Computed values

With r²SCAN with HSE06 band edges, we obtain for Sc vacancy in ScAlTeO6 (P-31c) (in the growth that favours it most) a formation energy for E<sub>F</sub> in the middle of the band gap of 4.92 eV.
With r²SCAN with HSE06 band edges, we obtain for O on P's site in Be2GeSiP4 (I-4) (in the growth that favours it most) a formation energy for E<sub>F</sub> in the middle of the band gap of 3.20 eV.
Calculations on Dy on Sn's site in Ba5SnTe6 (C2/m) (in the growth that favours it most) with r²SCAN+rVV10 with HSE06 band edges yield a formation energy for E<sub>F</sub> in the middle of the band gap of -0.05 eV.
With r²SCAN with HSE06 band edges, we obtain for Zr at the Tm position in Tm<sub>3</sub>B<sub>5</sub>O<sub>12</sub> (Pmna) (site 4e, (x, y, z) = (0.13, 0, 0), μ limit with the lowest defect E<sub>form</sub>) a formation energy for E<sub>F</sub> in the middle of the band gap of -0.16 eV.